derived from the RPA on formation and cohesion (on r²SCAN's orbitals) predicts that CuNiF8 [Imm2] has an E<sub>form</sub>(RPA) normalised by the number of F atoms of -1.34 eV. r²SCAN+rVV10 gives InP a K<sub>0</sub> of 71 GPa. Experimentally, it has a bulk modulus of 71 GPa (cubic). r2SCAN gives TiAg<sub>5</sub>Hg [P4mm] (remark: the magnetic order is undecided) a magnetization M of 0.14 μB/atom. r²SCAN+U gives V2SiO6 [P1] a V/N of 10.8 Å3/atom. r²SCAN+U gives LuCuO<sub>3</sub> [Pna2<sub>1</sub>] a shear modulus of 71 GPa and a Young's modulus of 187 GPa. r2SCAN predicts that BaZnTi2N4 [R3, no. 146] has a ΔE<sub>f</sub> of -1.23 eV/atom. r2SCAN gives K<sub>4</sub>TiSiF<sub>12</sub> [P-3m1] a V/N of 13.8 Å3/atom. r²SCAN+U gives Ga<sub>3</sub>TiO<sub>6</sub> [C2/m] a magnetization M of 0.00 μB/atom. HSE06 gives MgFe<sub>4</sub>O<sub>7</sub> [C2/c] a computed minimum vertical gap between the valence and conduction bands of 4.06 eV, a mass per unit volume of 3.89 g/cm3 and a decomposition energy (negative if stable) of 55 meV per atom. G0W0 from r²SCAN gives BN [R3m] a computed min. direct gap (G0W0, incl. SOC) of 10.35 eV and a lowest direct bandgap relative to the fundamental bandgap (one-shot GW with spin-orbit interaction) of 2.32 eV. r2SCAN predicts that Mn<sub>2</sub>B [P6<sub>2</sub>22] has a magnetization M of 0.00 μB/atom. r2SCAN predicts that FeGa<sub>2</sub>Ge [Cmc2<sub>1</sub>] (remark: the magnetic order is undecided) has a maximum atomic magnetic moment μ<sub>max</sub> of 1.45 μ_B, a magnetization of 0.00 T and a magnitude of the spin polarisation P at the Fermi energy of 0.00 %.